First-principles data

| formula | symmetry | system | functional | remark | result |
|---|---|---|---|---|---|
| surface reaction MoF₅* + SiI₃* → MoF₄* + SiFI₃* on the Si-terminated (101̄1) surface of hexagonal MoSi₂ | - | - | harmonic transition-state theory on RPBE//rev-vdW-DF2 | the surface itself rearranges; the path's real top is probably higher; only an estimate, as no saddle converged | log10 of the backward rate constant in site⁻¹ s⁻¹ at 300 °C and unit coverages 0.1 |
| nickel monoaluminide | #221 | Sb diffusion by exchange with a vacancy, on Al's site, paired with a vacancy of Al, rich limits set by the pure elements or spontaneous vacancies, ignoring other compounds | RPBE on r²SCAN geometries | the same calculation in r2SCAN missed its lab check; an upper bound; diffusion in real samples may be far faster | Q with thermal equilibrium vacancies (Ni-rich limit) 2.18 eV; Q with thermal equilibrium vacancies (Al-rich limit) 3.22 eV |
| Ge(110), with one H on each top Ge atom | - | etch step (*Ge)(*GeH)2GeH + NF2(g) → (*Ge)(*GeH)2Ge• + NHF2(g) (NF2• taking H), 1.36 nm² cell | RPBE//r²SCAN+rVV10 | r2SCAN+rVV10 missed its lab check on barriers; semilocal DFT tends to lower or remove radicals' barriers | activation energy from the adsorbed state 0.21 eV; energy of the transition state with respect to the infinitely separated reactants 0.28 eV; energy barrier for the back reaction from the adsorbed product complex 0.51 eV; overall energy barrier (largest increase from any state to a subsequent one, including desorption) 0.28 eV |
| second transition state in the aqueous cleavage of the Si-O bond of Si(OH)F2-OH by HF with H3PO4 | - | 3 further explicit waters, etchant at 1 mol/L, its parts already together, associative path; at this point: H transfer | B3LYP-D4/C-PCM | - | d(Si–O) for the bond to the leaving group 1.700 angstrom; magnitude of the unstable-mode frequency 415 1/cm |
| the gas-phase dissociative ionization e⁻ + SnH(NMe2) → SnH + NMe2⁺ (rearranged) + 2 e⁻ | - | - | r²SCAN-D4//ωB97X-D3(BJ) | not checked against measurements | thermodynamic threshold (T = 0 K) 8.54 eV |
| indium(III) phosphide | #216 | Mn_In substitutional defect in the In core of a pure-edge Lomer dislocation, Burgers vector 1/2⟨110⟩, line along ⟨110⟩, glide plane (001), core structure: 5/7 ring, one defect per 16.7 Å of line | HSE06 on r²SCAN geometries | not checked against measurements; the crystal between the cell's cores is strongly sheared | most stable charge state at the dislocation core with the Fermi level at mid-gap -1 e; equilibrium charge state q in the bulk for EF = E_VBM + Eg/2 -1 e; charge transition level ε(0/-1) in the bulk, relative to the VBM 0.11 eV |
| amorphous gallium zinc oxide with an atomic Ga:Zn ratio of 5:1 | - | Ga atom (bonded to 4 O; 3.76 Å from the defect) at interstitial H (charge -1; as H on metal; nearest metals Ga at 1.6 Å, Zn at 2.0 Å, Ga at 3.1 Å, Zn at 3.1 Å and Zn at 3.2 Å) | r²SCAN | such values missed their lab check; a learned potential made the glass; usually not the lowest form at this charge; includes a lasting rearrangement of the glass | ⁷¹Ga NMR quadrupolar coupling parameter C_Q -29.6 MHz; asymmetry parameter of the nuclear quadrupole interaction 0.17 |
| amorphous gallium zinc oxide with an atomic Ga:Zn ratio of 1:1 | - | O atom (neighbours Ga at 1.81 Å (which has 4 O), Zn at 1.89 Å (4 O), Zn at 1.95 Å (4 O); 2.65 Å from the defect) at interstitial H (charge -1; as H on metal; nearest metals Zn at 1.6 Å, Zn at 1.7 Å, Ga at 2.8 Å, Ga at 3.3 Å and Zn at 3.4 Å) | r²SCAN ΔSCF | not checked against measurements; a learned potential made the glass; usually not the lowest form at this charge; includes a lasting rearrangement of the glass; without the cell's charged background, about 0.2 eV higher per unit of positive charge | O 1s core-level shift (CLS) from the mean O binding energy in the pristine film -0.35 eV |
| [Hf(C₄H₆NO₄)(OH)₃(H₂O)₂] in water | - | distorted octahedral, singlet, ligand bound by 1 carboxyl O, protonated at amine N; ligand, in any protonation state: L-aspartate | B3LYP-D4/C-PCM with no outer waters | - | largest harmonic vibrational wave number ν̃ 3854 1/cm |
| ordered Ga₀.₅Al₀.₅Sb | #115 | Sr_Ga, an ordered alloy | DD-RSH-CAM | spin-orbit coupling matters here, and is left out; may be too deep; this method missed its lab check | (0/-) CTL above the VBM 0.22 eV; (0/-) CTL below the CBM 0.95 eV |
| •Si≡C3 defect near the interface of SiO₂ on polar-face 4H-SiC in model 3 | - | 0.6 Å into the 4H-SiC from interface 1, the Si face, (0001), of 4H-SiC against SiO2, total charge 0, reaction: Si-H → bare Si + H on a nearby anion | HISS + transition-state theory with a kT/h prefactor | one path at one site in one model; the same calculation in HSE06 missed its lab check | order of magnitude, log10(k/s⁻¹), of the forward rate with zero-point vibrational energy correction at 125 °C -30.9; order of magnitude, log10(k/s⁻¹), of the forward rate with zero-point vibrational energy correction at 400 °C -12.8 |
| HfI₄ + HCOOH → Hf(HCOO)I₃ + HI (gas-phase protonolysis) | - | - | collision-limit rate theory on r²SCAN-D4//ωB97X-D3(BJ) | the same calculation in ωB97M-V missed its lab check on rates; no saddle was found, and the real rate may be far lower; a second search found a slower path, over a saddle | upper bound on log10(k∞/cm³ molecule⁻¹ s⁻¹) at 100 °C -9.5; upper bound on log10(k∞/cm³ molecule⁻¹ s⁻¹) at 200 °C -9.4; upper bound on log10(k∞/cm³ molecule⁻¹ s⁻¹) at 300 °C -9.4; upper bound on log10(k∞/cm³ molecule⁻¹ s⁻¹) at 400 °C -9.4 |